First-principles data

When hexagonal LuPtP (P-6m2) is calculated with r2SCAN (remark: without LO-TO splitting), the highest phonon wavenumber at q = 0 (without LO–TO splitting) is 330 cm⁻¹.

We ran HSE06+D3(BJ) on triclinic Hf2TiSe3S3 (P1) (pressure: 1.5 GPa) and found that its calculated bandgap is 0.5 eV.

We ran N12-SX on chalcostibite copper antimony disulfide ((100) plane strained biaxially by +1.2%) and found that its calculated minimum direct band gap is 1.522 eV. Experimentally, unstrained CuSbS2 (Pnma) has a smallest direct gap of 1.6 eV (300 K, optical absorption).

When tetragonal In2AlSb3 (I-4m2) is calculated with PBEsol, the heat of formation is -0.1 eV atom⁻¹.